Computed values

[r2SCAN meta-GGA] Hf2MoRu (P4/mmm, no. 123): CIELAB lightness L* = 78, redness (a*) = -2, b* = 3, colour coordinate C* (CIELAB) = 4
[r2SCAN meta-GGA] VCr2Fe (F-43m, no. 216): CIELAB lightness L* = 79, redness (a*) = -2, b* = 1, colour coordinate C* (CIELAB) = 2
[r2SCAN meta-GGA] Ca2Pt4Zn5 (Fmmm): CIELAB lightness L* = 81, redness (a*) = 1, b* = 6, colour coordinate C* (CIELAB) = 6
[r2SCAN meta-GGA] LaPdPt2Ga2 (Cmmm, no. 65): CIELAB lightness L* = 80, redness (a*) = -4, b* = 12, colour coordinate C* (CIELAB) = 13
[r2SCAN meta-GGA] Y3W2N6 (I4/mmm, no. 139): CIELAB lightness L* = 53, redness (a*) = 0.00, b* = -15, colour coordinate C* (CIELAB) = 15
[r2SCAN meta-GGA] La2Pt3ZnAl4 (P-4m2, no. 115): CIELAB lightness L* = 79, redness (a*) = 2, b* = 5, colour coordinate C* (CIELAB) = 5
[r2SCAN meta-GGA] Sr4Sn5Si2 (P2/m, no. 10): CIELAB lightness L* = 74, redness (a*) = 0.00, b* = -1, colour coordinate C* (CIELAB) = 1
[r2SCAN meta-GGA] PtZn2 (Pnma, no. 62): CIELAB lightness L* = 86, redness (a*) = 0.00, b* = 14, colour coordinate C* (CIELAB) = 14
[r2SCAN+rVV10] SnSiSe3 (P-31m, no. 162): CIELAB lightness L* = 64, redness (a*) = -2, b* = 3, colour coordinate C* (CIELAB) = 3
[r2SCAN meta-GGA] Ca2MgIr3 (P63/mmc): CIELAB lightness L* = 81, redness (a*) = 3, b* = 3, colour coordinate C* (CIELAB) = 4
[r2SCAN meta-GGA] Ti2Rh5Sn (Pbam, no. 55): CIELAB lightness L* = 82, redness (a*) = 0.00, b* = -3, colour coordinate C* (CIELAB) = 3
[r2SCAN meta-GGA] MgZrNiRh (F-43m, no. 216): CIELAB lightness L* = 72, redness (a*) = 1, b* = -1, colour coordinate C* (CIELAB) = 1
[r2SCAN meta-GGA] Y4Rh2Cu (R-3m, no. 166): CIELAB lightness L* = 73, redness (a*) = 6, b* = 7, colour coordinate C* (CIELAB) = 10
[r2SCAN meta-GGA] SmOsSi3 (I4mm): CIELAB lightness L* = 78, redness (a*) = -1, b* = -2, colour coordinate C* (CIELAB) = 2
[r2SCAN meta-GGA] Pd5Pt6Ga (Immm, no. 71): CIELAB lightness L* = 88, redness (a*) = 0.00, b* = 5, colour coordinate C* (CIELAB) = 5
[r2SCAN meta-GGA] Sc6AlTe2 (P-62m, no. 189): CIELAB lightness L* = 74, redness (a*) = 2, b* = 8, colour coordinate C* (CIELAB) = 8